Computed values

A Ga atom (bonded to 5 O at 1.83 to 2.04 Å) in a-InGaZnO4 (low density, 5.53 g/cc) (melt-quench model no. 7, without defects) was studied in r2SCAN with semicore states (remark: such values missed their lab check; a learned potential made the glass), where its gallium-71 quadrupolar coupling C_Q equals 14.8 MHz.